First-principles data

* gas-phase dissociative ionization e⁻ + InMe2(NC4H8) → InMe(NC4H8) + CH3⁺ + 2 e⁻, ligand: pyrrolidino: B2GP-PLYP-D3(BJ)//ωB97X-D3(BJ) (remark: not checked against measurements) thermochemical threshold energy at 0 K 12.44 eV
* the reaction CH3CHCH* → CH3CCH* + H* on Al/Sc-terminated Al3Sc(111): RPBE//rev-vdW-DF2 activation barrier from the adsorbed reactant 0.65 eV
* monoclinic Al7BN8 in Cm, No. 8, Mo incorporated on the B sublattice, chemically ordered alloy: HSE zero phonon line (hole capture at charge 0) 3.25 eV, relaxation energy (hole capture at charge 0) 0.80 eV, mean phonon energy (hole capture at charge 0) 85 meV, lower bound on the Huang Rhys factor (hole capture at charge 0) 9.4, classical barrier to nonradiative capture (hole capture at charge 0) 1.88 eV, emission peak if radiative (hole capture at charge 0) 2.45 eV
* the reaction CH3N* → CH2N* + H* on Al-terminated RuAl(100): harmonic transition-state theory on RPBE//rev-vdW-DF2 log10 of the forward rate constant in s⁻¹ (200 °C) 9.1, log10 of the forward rate constant in s⁻¹ (300 °C) 9.8, log10 of the forward rate constant in s⁻¹ (400 °C) 10.2, log10 of the backward rate constant in s⁻¹ (300 °C, per site at unit coverages) 9.1